First-principles data

Compound; Symmetry; System; Functional; Remark; Result
Al1 Au1; P3̄1m, no. 162; Tl_Al, 1 in 18; MACE-MPA-0 (machine-learned potential); -; substitution energy 1.14 eV
Ti2Mo2CN; Imm2; (010) surface, 8.4 Å film; DFT-r2SCAN; -; "mean distance to the nearest neighbour 2.035 Å; distance between the film's outermost nuclei 6.767 Å; shortest distance between two atoms 1.970 Å"
B1 NpSe; -; (110) surface, 12.1 Å film; DFT-PBEsol; -; "mean distance to the nearest neighbour 2.822 Å; distance between the film's outermost nuclei 10.35 Å; shortest distance between two atoms 2.772 Å"
Cs1 Ga1 Se2; C2, no. 5; P_Se (6-fold site), 1 in 16; DD-r²SCANH; doubtful; calculated widest gap near the Fermi level 2.757 eV
Al1 Pt2 Y1; R3̄m, no. 166; -; r²SCAN+D3(BJ)+SOC; -; formation energy -1.16 eV/atom
Ag6 Au2 Sb1; Immm, no. 71; (010) surface, 17.4 Å film; DFT-HSE06; doubtful: it includes the strain energy of another functional's geometry; surface energy 0.84 J/m2
NiTa2S6; -; neutral Ta vacancy in a sheet, 27-atom cell, from the pure elements; DFT (LDA); doubtful: it includes the strain energy of another functional's geometry; formation energy 6.27 eV
Pt4 Se10 Ti1; P3̄m1, no. 164; Bi_Pt (site 1 of 2), 1 in 12; HSE06+D3(BJ); -; density of states within about 0.4 eV of the Fermi level 0.162 states/eV per atom
Co3 Fe1; P3̄m1, no. 164; (101̄0) surface, 6.4 Å film; DFT-HSE06; doubtful: it includes the strain energy of another functional's geometry; surface energy 1.52 J/m2
Cd2 Mg1 S2 Te1; P3m1, no. 156; As_S (next to 1 Cd and 3 Mg), 1 in 18; DFT-PBEsol; doubtful; substitution energy 2.15 eV
Ni9ZnGa2; P4/mmm; neutral Ga-on-Ni antisite (site 3 of 4), 48-atom cell, from the pure elements; PET-OMat-S (machine-learned potential); -; formation energy -0.50 eV
Li2BaTiO4; I-42m; neutral Ti-on-Li antisite, 32-atom cell, from the pure elements; DFT-HSE06; doubtful: it includes the strain energy of another functional's geometry; formation energy 2.82 eV
Ga7 In1 P8; R3m, no. 160; S_P (site 3 of 8), 1 in 24; DFT-r2SCAN; -; substitution energy 0.79 eV
Rh1 Ru1 V1 Zn1; F4̄3m, no. 216; (110) surface, 6.3 Å film; DFT-HSE06; -; calculated band gap 0.00 eV
Ga1 Sb1 Zr4; P4/mcc, no. 124; Hg_Ga, 1 in 4; DFT-HSE06; -; density of states within about 0.4 eV of the Fermi level 0.544 states/eV per atom
Ag1 Ni1 S2; P6₃/mmc, no. 194; -; DFT-r2SCAN; -; volume 17.5 Å³/atom
wurtzite MgSe; -; Ag_Mg, 1 in 24; DFT-HSE06; -; substitution energy 3.74 eV
LaAuInGa2; -; (100) film, about 9 Å thick ({100} on the underlying tetragonal axes), with Al for the outermost Ga; DFT-PBEsol; -; work function 4.08 eV
Ga1 Pt1 Sr1; P6̄m2, no. 187; -; mBEEF; -; density of states within about 0.4 eV of the Fermi level 0.605 states/eV per atom
TiTa5Al2C4; P-3m1; neutral Ta-on-Al antisite, 48-atom cell; DFT-r2SCAN; -; largest shift of a host atom 0.068 Å
Ga1 Mg1 Ru1; -; (100)-cut slab, about 10 Å thick (on the ordered crystal's own axes), with In for the outermost Ga; DFT-PBEsol; -; work function 4.17 eV
SrCrO4; I41/a; V substituting for Cr, 12.5% V; BEEF-vdW; -; "net spin moment of the cell 1 μB; largest spin moment on one atom 0.186 μB"
Bi1 Rh2 Te3; P3̄, no. 147; Se_Te, 1 in 18; DFT-HSE06; -; calculated gap between filled and empty levels 0.145 eV
MgIrP; Pnma; (100) surface, 9.5 Å film; DFT (LDA); -; work function 4.44 eV